{"formula": "Nb₈C₃N₃", "sg": "C222, orthorhombic", "xc": "PW91", "DOS within ~0.4 eV of EF [states/eV per atom]": 0.448}
{"formula": "Fe5Co2Ni3", "sg": "P2/m", "case": "Pt substituting for Fe (site 2 of 3), 20% Pt", "xc": "DFT-PBEsol", "DOS within ~0.4 eV of EF [states/eV per atom]": 0.986, "spin polarisation near the Fermi level [%]": -39.48, "M_tot per cell [Bohr magnetons]": 15.76, "maximum local spin moment [Bohr magnetons]": 2.711}
{"formula": "Cu₂BiSb", "sg": "P-6m2, hexagonal", "case": "-2% biaxial strain in the (0001) plane", "xc": "DFT-PBE", "DOS within ~0.4 eV of EF [states/eV per atom]": 0.417}
{"formula": "Ti12AlIn3N4", "sg": "Im-3m", "case": "C substituting for N, 25% C", "xc": "DFT-PBE", "DOS within ~0.4 eV of EF [states/eV per atom]": 0.954}
{"formula": "Si₂CGe", "sg": "Pmm2, orthorhombic", "xc": "TPSS", "DOS within ~0.4 eV of EF [states/eV per atom]": 0.098}
{"formula": "fluorite-type NbH₂", "case": "neutral missing niobium atom, 48-atom supercell", "xc": "DFT (LDA)", "DOS within ~0.4 eV of EF [states/eV per atom]": 0.361}
{"formula": "Rh₂Sn", "sg": "Pnma, orthorhombic", "xc": "DFT-r2SCAN", "DOS within ~0.4 eV of EF [states/eV per atom]": 0.667}
{"formula": "Ni₃CuAl₄", "sg": "R-3m, rhombohedral", "case": "gallium incorporated on the aluminum sublattice (14-fold site), 6.25% Ga substitution", "xc": "DFT-PBE", "DOS within ~0.4 eV of EF [states/eV per atom]": 0.328}
{"formula": "Sr₂Co₂O₅", "sg": "P4/mmm, tetragonal", "xc": "DFT-PBE", "remark": "doubtful", "DOS within ~0.4 eV of EF [states/eV per atom]": 0.549, "spin polarisation near the Fermi level [%]": -83.90}
{"formula": "Hf₂ScN₃", "sg": "Immm, orthorhombic", "xc": "DFT-r2SCAN", "DOS within ~0.4 eV of EF [states/eV per atom]": 0.235}
{"formula": "SrCu₄As₂", "sg": "R-3m, rhombohedral", "case": "silicon incorporated on the arsenic sublattice, 25% Si substitution", "xc": "r²SCAN+D3(BJ)", "DOS within ~0.4 eV of EF [states/eV per atom]": 0.241}
{"formula": "RhIr3O8", "sg": "Cmmm", "case": "P substituting for O (site 2 of 3), 1 in 16", "xc": "DFT-PBEsol", "DOS within ~0.4 eV of EF [states/eV per atom]": 0.472}
{"formula": "half-Heusler MgAuSn", "xc": "DFT-PBEsol", "DOS within ~0.4 eV of EF [states/eV per atom]": 0.321}
{"formula": "Fe4Mn2CoPt", "sg": "P4/mmm", "xc": "DFT-r2SCAN", "DOS within ~0.4 eV of EF [states/eV per atom]": 0.712, "spin polarisation near the Fermi level [%]": -59.92, "maximum local spin moment [Bohr magnetons]": 3.328}
{"formula": "AgCu₂Al", "sg": "Cmmm, orthorhombic", "xc": "DFT-PBE", "DOS within ~0.4 eV of EF [states/eV per atom]": 0.279}
{"formula": "TaMoSe₄", "sg": "P-6m2, hexagonal", "case": "neutral missing tantalum atom, 24-atom supercell", "xc": "DFT (LDA)", "DOS within ~0.4 eV of EF [states/eV per atom]": 0.282}
{"formula": "In₂AlN₂As", "sg": "Pm, monoclinic", "case": "selenium incorporated on the nitrogen sublattice (site 1 of 4), 12.5% Se substitution", "xc": "PBE+D3(BJ)", "DOS within ~0.4 eV of EF [states/eV per atom]": 0.133}
{"formula": "YPtGa₃", "sg": "I-4m2, tetragonal", "case": "neutral missing gallium atom (4-fold site), 25-atom supercell", "xc": "DFT (LDA)", "DOS within ~0.4 eV of EF [states/eV per atom]": 0.470}
{"formula": "Ta₂PdS₆", "sg": "C2/m, monoclinic", "xc": "rev-vdW-DF2", "DOS within ~0.4 eV of EF [states/eV per atom]": 0.141}
{"formula": "ordered Mg₀.₅Zn₀.₅Ag₃", "sg": "P4/mmm, tetragonal", "xc": "DFT-r2SCAN", "DOS within ~0.4 eV of EF [states/eV per atom]": 0.270}
{"formula": "SrAl2Si2", "sg": "P-3m1", "xc": "DFT-PBE", "DOS within ~0.4 eV of EF [states/eV per atom]": 0.142}
{"formula": "Hf₂TiCN₂", "sg": "P3m1, trigonal", "case": "neutral hafnium antisite on the titanium site (next to 6 N), 36-atom supercell", "xc": "DFT-r2SCAN", "DOS within ~0.4 eV of EF [states/eV per atom]": 0.264}
{"formula": "body-centered cubic Mo", "case": "nickel on a lattice site, sublattice concentration 1/32", "xc": "DFT-PBE", "DOS within ~0.4 eV of EF [states/eV per atom]": 0.729}
{"formula": "hexagonal diamond Sn", "sg": "P63/mmc", "case": "As substituting for Sn, 25% As", "xc": "DFT-PBEsol", "remark": "doubtful", "DOS within ~0.4 eV of EF [states/eV per atom]": 0.325}
{"formula": "TiWCN", "sg": "P3m1, trigonal", "case": "tantalum incorporated on the tungsten sublattice, 25% Ta substitution", "xc": "DFT-r2SCAN", "DOS within ~0.4 eV of EF [states/eV per atom]": 0.263, "spin polarisation near the Fermi level [%]": 38.43, "M_tot per cell [Bohr magnetons]": 3.247, "maximum local spin moment [Bohr magnetons]": 0.693}
{"formula": "PtSSe", "sg": "C2/m", "xc": "PBE+D3(BJ)", "DOS within ~0.4 eV of EF [states/eV per atom]": 0.193}
{"formula": "TaSe₂", "case": "antimony incorporated on the tantalum sublattice in a sheet, 8.33% Sb substitution", "xc": "DFT-PBE", "DOS within ~0.4 eV of EF [states/eV per atom]": 0.518}
{"formula": "ordered Ba₀.₇₅Sr₀.₂₅Si₂", "sg": "C2/m, monoclinic", "case": "germanium incorporated on the silicon sublattice (site 3 of 4), sublattice concentration 1/24", "xc": "PBE+D3", "DOS within ~0.4 eV of EF [states/eV per atom]": 0.322}
{"formula": "MnP-type PdSi", "sg": "Pnma, orthorhombic", "case": "gallium incorporated on the silicon sublattice, 25% Ga substitution", "xc": "PBEsol+SOC", "DOS within ~0.4 eV of EF [states/eV per atom]": 0.245}
{"formula": "anti-Th3P4-type La₄Sb₃", "case": "indium incorporated on the antimony sublattice, sublattice concentration 1/12", "xc": "DFT-PBEsol", "DOS within ~0.4 eV of EF [states/eV per atom]": 0.899}
{"formula": "Ni₃In₂S₂ shandite", "xc": "DFT-r2SCAN", "DOS within ~0.4 eV of EF [states/eV per atom]": 0.422}
{"formula": "Nb₆PbSi", "sg": "Pm-3, cubic", "xc": "DFT-r2SCAN", "remark": "doubtful: the average over energy may be far from the value at the Fermi level itself, and can even change the other way", "DOS within ~0.4 eV of EF [states/eV per atom]": 0.964}